* reactant complex of the gas-phase oxidative addition NbCp(CO)3 + CH3CH2I → Nb(C2H5)CpI(CO)3, in the singlet electronic state: ωB97X-D3(BJ) C-I distance (bond that the reaction breaks) 2.14 Å, C-I Mayer bond order (bond that the reaction breaks) 0.98, Nb-C distance (bond that the reaction forms) 4.01 Å, Nb-C Mayer bond order (bond that the reaction forms) 0.00, Nb-I distance (bond that the reaction forms) 2.81 Å, Nb-I Mayer bond order (bond that the reaction forms) 0.61
* the reaction cyclo[CH(SiCl3)CHCHCHCH]* → cyclo[CH(SiCl2)CHCHCHCH]* + Cl* on Mo/Si-terminated tetragonal MoSi2(110): RPBE//rev-vdW-DF2 (remark: not checked against measurements) reaction energy (each species adsorbed separately) -0.85 eV
* amorphous indium-zinc oxide (1:2 In:Zn), Zn atom (bonded to 4 O; to 5 O without the defect; 2.43 Å from the defect) at an O vacancy with one H 2.4 Å away (charge -1; as H on metal; the missing O was bonded to 2 In and 2 Zn; the metals nearest to the vacant site are In at 1.8 Å, Zn at 2.2 Å, In at 2.4 Å, Zn at 2.4 Å and Zn at 3.5 Å): LAK on r2SCAN geometries (remark: such values missed their lab check; a learned potential made the glass; it may ionize in a larger cell; metals trap two of the electrons, and in HSE06 such forms are almost never as stable as charge +1) quadrupole coupling C_Q of ⁶⁷Zn -26.3 MHz
* a free-standing (100) film of 6 cation layers cut from rutile (P42/mnm) SnO2, 2×1 cell, with 1 × (O added as a peroxide) on each face per 30 Å² cell: r2SCAN+rVV10 (remark: not checked against measurements; the k-mesh can miss a band edge) electron affinity (from the bulk band edge, mean of both faces) 7.36 eV
* alpha-Bi2Se3, Sn_Se center, at the 6c position, 3 × Bi at ⟨d⟩ = 2.85 Å: hybrid DFT (HSE06) (remark: spin-orbit coupling matters here, and is left out; a charge may not be stable; this method missed its lab check) transition level above valence band (0/-1) 0.82 eV, transition level below conduction band (0/-1) 0.01 eV, transition level above valence band (-1/-2) 0.83 eV, transition level below conduction band (-1/-2) 0.00 eV
* amorphous In-Ga-Zn oxide (In:Ga:Zn = 3:1:1), O atom (bonded to 2 In and 1 Ga; 3.55 Å from the defect) at an O vacancy (charge +2; the missing O was bonded to 2 In and 1 Ga; nearest metals Ga at 2.1 Å, In at 2.2 Å, In at 2.3 Å, In at 3.2 Å and Zn at 3.3 Å): HSE06 on r2SCAN geometries (remark: such values missed their lab check; a learned potential made the glass; includes a lasting rearrangement of the glass) quadrupole coupling C_Q of ¹⁷O 6.41 MHz
* amorphous HfAl2O5, one H2 molecule, at one cell's bottleneck, in a ring of 3 Al, 2 Hf and 5 O atoms, centred 1.85 Å from the nearest atom of the undisturbed glass, closest contact H to O 1.79 Å: r2SCAN on r2SCAN+rVV10 geometries (remark: not checked against measurements; a learned potential made the glass; for the intact gas, which may also react with the glass) barrier to permeation (highest point of the easiest path through the glass, relative to the free gas) 1.50 eV, barrier to diffusion (highest point of the easiest path through the glass, relative to the lowest site) 1.25 eV
* a free-standing (100) film of 6 cation layers cut from polar orthorhombic (Pca21) ZrO2, polar axis c, 1×2 cell, bare, doped with 1 Nb for Zr and 1 N for O per 51 Å² cell, dopants in the second cation layer: r2SCAN+rVV10 (remark: not checked against measurements) mean effective coordination number of Nb 4.2, mean bond length of Nb 1.933 Å, mean Bader charge of Nb 2.70 e, mean number of cations bound to N 4, mean bond length of N 2.180 Å, mean Bader charge of N -1.54 e
* amorphous In-Ga-Zn oxide (In:Ga:Zn = 4:2:3), mean spectrum of 48 random O atoms, defect-free, 1 eV broadening, energy scale calibrated to ZnO's measured peak: r2SCAN with a full core hole (remark: such values missed their lab check; a learned potential made the glass) onset of the O K-edge absorption (where the cross-section reaches 0.25 Mb) 531.81 eV, centroid of the O K-edge absorption (over 528 to 548 eV) 538.53 eV, peak energy of the O K-edge absorption (the only peak) 534.3 eV
* interstitial H near the interface of HfO2 on Ge(001), 3.9 Å into the Ge from interface 1, the upper (001) face of Ge against HfO2, bonded to 1 Ge at charge +1, bonded to 1 Ge at charge -1, Fermi level at the VBM of Ge, against H2 molecules: HISS (remark: one site in one model; includes a wider rearrangement of the stack; not converged with the cell's size; its depth differs with its charge; not checked against measurements) formation energy (charge +1) -1.62 eV
* lone Ta adatom on 1.5% biaxially compressed Rh(111): DFT (PBEsol) (remark: not checked against measurements) hopping diffusion barrier in the easiest direction 0.393 eV
* NbAl3 in I4/mmm, D022 structure, in tension along [100], other stresses relaxed: DFT (PBEsol) (remark: past the first instability in r2SCAN) true tensile stress (at 15% tensile strain) 21.7 GPa, true tensile stress (at 15.6% tensile strain) 21.3 GPa, true tensile stress (at 16.2% tensile strain) 20.3 GPa, true tensile stress (at 17.5% tensile strain) 2.50 GPa
* O-deficient site (V_O) with 2 F added, close to the a-HfO2/a-SiO2 interface, 5.5 Å from interface 1 on the amorphous HfO2 side: HISS (remark: one site in one model; not checked against measurements) binding energy (positive if bound) relative to 2 free F atoms (charge 0 before and after) 12.52 eV, binding energy (positive if bound) relative to 2 free F atoms (Fermi level at the CBM of amorphous HfO2) 12.52 eV
* reaction Cu(Me-amd)* → Cu(CH3NC(CH3)NCH2)* + H* on Al-terminated θ-CuAl2(001) precovered with 2.7 CH3CH(CH2)CH3 per nm², 1.46 nm² cell, Me-amd: N,N'-dimethylacetamidinate: rev-vdW-DF2 (remark: the surface itself rearranges; the layer rearranges into a higher form than its reference, and a lower one may exist; the search may have missed a lower arrangement of the layer) C-H distance in the transition state (breaking bond) 1.69 Å, magnitude of the transition state's imaginary frequency (rigid slab) 633 cm-1, net Bader charge on the adsorbate in the transition state -3.01 e, zero-point correction to the forward barrier -0.22 eV
* (111) face of bare silver, ordered monolayer of the carboxylic acid C12H22O2 (R-COOH → RCOO* + ½ H2, R = undec-10-enyl), 2-molecule cell, 3.97 molecules/nm²: rev-vdW-DF2 (remark: not checked against measurements) reaction energy per molecule (from the uncoated surface and the gas, negative if favourable) -1.06 eV, reaction energy per area (from the uncoated surface and the gas, negative if favourable) -4.2 eV/nm², work function of the uncoated surface 4.80 eV
* rhombohedral Bi2Te3 in R-3m, N on Te's site, on the 6c site with 3 Bi + 2 Te neighbours at a mean 3.36 Å: DD-RSH-CAM (remark: this method missed its lab check) highest stable charge 0.00 e, lowest stable charge -1 e
* m-HfO2, (C_O + Nb_Hf) complex, charge +3, on the O site with 3 Hf at 2.04 to 2.14 Å, atom: C with 2 O at 1.50 Å, 1 Nb at 2.02 Å and 2 Hf at 2.38 to 2.79 Å, part of the defect: PBEsol ΔSCF on r2SCAN geometries (remark: such values missed their lab check) core-level C 1s binding-energy shift (relative to interstitial C at charge +4) -5.30 eV
* H transfer from adsorbed CH3CH2I to the surface, leaving adsorbed CH2CH2I, on Ru(0001) already bearing 1.9 MeCp ligands per square nanometer, A = 1.59 nm²: r2SCAN+rVV10//rev-vdW-DF2 (remark: the same calculation in rev-vdW-DF2 missed its lab check on clean surfaces' barriers; the saddle is mainly another motion than the bond's breaking; further bonds break past the saddle) activation barrier from the adsorbed reactant 0.07 eV
* Mo((CH3)3CN)2(N(CH3)2)2* → Mo((CH3)3CN)2(CH3NCH2)(N(CH3)2)* + H* on Mo(321) at an Si precoverage of 5.4 nm⁻², A = 1.67 nm²: harmonic transition-state theory on r2SCAN+rVV10//rev-vdW-DF2 (remark: the same calculation in rev-vdW-DF2 missed its lab check on clean surfaces' barriers; may be too fast, as any rise to the separated fragments isn't counted) log10 of the forward rate constant in s⁻¹ (200 °C) 8.5, log10 of the forward rate constant in s⁻¹ (300 °C) 9.4, log10 of the forward rate constant in s⁻¹ (400 °C) 10.1, log10 of the reaction probability per collision from the gas (300 °C) 0.0
* non-crystalline In–Ga–Zn oxide with [In]:[Ga]:[Zn] = 1:1:2, Zn atom (bonded to 3 O and 1 H; to 4 O without the defect; 1.72 Å from the defect) at an O vacancy holding one H (charge +1; as H on metal; the missing O was bonded to 1 Ga and 3 Zn; nearest metals Zn at 1.8 Å, Zn at 1.8 Å, Zn at 2.2 Å, Ga at 2.7 Å and Zn at 3.3 Å): LAK on r2SCAN geometries (remark: such values missed their lab check; a learned potential made the glass) quadrupole coupling C_Q of ⁶⁷Zn 25.4 MHz
* bare monoclinic ZrO2(-111), surface Zr atom (bonded to 6 O, and to F of the adsorbate; 1.1 Å below the adsorbate-free surface's top heavy atom; one of 3 alike) beside intact adsorbed WF6, coverage 0.75 per nm²: HSE06 ΔSCF on r2SCAN+rVV10 geometries (remark: its lab check passed, but had no case like this; at best metastable, as a reacted form is lower; less sure for a transition metal in a compound) core-level Zr 3d5/2 binding-energy shift (relative to the substrate's own line) 0.25 eV
* α-Al2O3 in R-3c, C on O's site next to Ga on Al's site, charge +1, spin 1/2, about C1 symmetry, nucleus: Al with 5 O at 1.87 to 2.01 Å and 1 C at 1.94 Å, 1.94 Å from the atom with the most spin: hybrid DFT (HSE06) (remark: this charge is never the stable one) quadrupole coupling eQVzz/h of ²⁷Al -12.5 MHz, field-gradient asymmetry η 0.31, net spin on the atom (in its Voronoi cell) 0.000 electrons, net s spin on the atom (in its PAW sphere) -0.004 electrons, net p spin on the atom (in its PAW sphere) -0.004 electrons, net d spin on the atom (in its PAW sphere) 0.002 electrons
* (111) face of bare aluminum, ordered monolayer of the thiol C18H38S (R-SH → RS* + ½ H2, R = octadecyl), 2-molecule cell, 4.15 molecules/nm²: rev-vdW-DF2 number of gauche bonds in the tails 0 per cell, mean number of bonds to the surface 2 per molecule, mean bond length from the molecule's S to the surface's Al 2.45 Å
* CH3 adsorbed on Ru/Si-terminated CsCl-type RuSi(110) precovered with 6.2 CO per nm², A = 0.97 nm²: rev-vdW-DF2 (remark: the surface itself rearranges) net Bader charge on the adsorbate -0.62 e, work function change on adsorption -0.09 eV, highest harmonic wavenumber of the adsorbate 3046 cm-1